| Compound | Space group | Case | Method | Remark | Result | measured |
|---|---|---|---|---|---|---|
| ZrAgGa | P-6m2 | - | TPSS | - | D(E) averaged from about 0.2 eV below to about 0.2 eV above EF 0.681 states/eV per atom; average electron speed at the Fermi level 3.784 10⁵ m/s | - |
| Ca4P2HI | R-3m | - | r2SCAN | - | formation enthalpy -1.3 eV per atom | - |
| CoPtNi2N | P4/mmm | - | LDA | not the ground state | magnetization M 0.0 Bohr magnetons per atom | - |
| WRu2 | P6_3/mmc | - | r2SCAN | - | D(E) averaged from about 0.2 eV below to about 0.2 eV above EF 0.886 states/eV per atom; polarization-averaged intraband plasma energy 6.686 eV; bare in-plane plasma frequency ωp,ab 6.906 eV; bare c-axis plasma frequency ωp,c 6.221 eV; ⟨ρλ⟩ (orientational average) 6.082 10⁻¹⁶ Ω m²; ρλ perpendicular to the c-axis 5.779 10⁻¹⁶ Ω m² | - |
| half-Heusler MgCuSb | F-43m | - | r2SCAN | - | a 6.185 Å; density 5.884 g/cm³; ⟨dNN⟩ 2.678 Å; average distance from Cu to its 8 nearest neighbors 2.678 Å | a = 6.168 Å (MgAgAs type (half-Heusler)) |
| CuPSe | Pmn2_1 | - | HSEsol | - | average volume per atom 17 Å³/atom | - |
| Ba2V3O9 | P2_1 | +1% (001) biaxial strain | r2SCAN+rVV10 | - | maximum local spin moment 0.767 Bohr magnetons; E_strain 1.131 meV atom⁻¹; ⟨σ∥⟩ (tension positive) 1.250 GPa | - |
| HfTaInAl | P4mm | - | MS2 | doubtful | average electron speed at the Fermi level 4.233 10⁵ m/s | - |
| ordered Mg0.2Cd0.8Se | R3m | - | r2SCAN | - | reciprocal of the direction-averaged inverse hole effective mass 0.315 m_0 | - |
| NbIrCo4 | F-43m | - | r2SCAN+rVV10 | - | magnetization M 1.2 Bohr magnetons per atom | - |
| In3AlAs2Sb2 | Pmm2 | under uniaxial strain of +1% in the [010] direction | GAM | - | lowest zone-center optical phonon frequency (negative if imaginary) 41.65 cm^-1 | - |
| ZnPd2Cu | Fm-3m | (110) plane strained biaxially by +1.6%, remaining dimensions unchanged | HSE06 | - | lowest zone-center optical phonon frequency (negative if imaginary) 139.9 cm^-1 | - |
| Ag10PtAu | Fmmm | +1.5% biaxial strain in the (100) plane | HSE06 | - | theoretical Eg 0.0 eV | - |
| Mg5S3SeTe | Imm2 | at 0.5 GPa | WC | - | theoretical smallest direct gap 1.833 eV | - |
| CdMg2Te3 | Imm2 | - | r2SCAN | - | theoretical Eg 2.4 eV | - |
| ZrHf3Al2C2 | P3m1 | - | r2SCAN | - | average volume per atom 17 Å³/atom | - |
| SrInF5 | P-1 | - | HISS | - | theoretical Eg 6.9 eV | - |
| CsAuZnTe2 | Cmme | - | PBEsol | - | average volume per atom 33 Å³/atom | - |
| Zn2Ge2PAs3 | C2 | - | mBJ | - | theoretical Eg 1.4 eV | - |
| Mg3STe2 | Imm2 | - | BEEF-vdW | - | formation enthalpy -1.1 eV per atom | - |
| Ba2SrTeS2 | Cm | - | HSE06 | - | average distance from S to its 6 nearest neighbors 3.211 Å; average distance from Te to its 6 nearest neighbors 3.358 Å | - |
| K2ThGeSeS3 | Pm | constrained to the K2ThSnSeS3 lattice | PBEsol | without LO-TO splitting | ω_max(Γ) 273 cm^-1 | - |
| CaScS2 | P4/mmm | constrained to the CaYS2 lattice | PBEsol | - | ρλ perpendicular to the c-axis 16.56 10⁻¹⁶ Ω m²; ρ × λ parallel to the c axis 18.00 10⁻¹⁶ Ω m² | - |
| CuGa3As2Se2 | P-4m2 | - | OFR2 | - | average volume per atom 22 Å³/atom | - |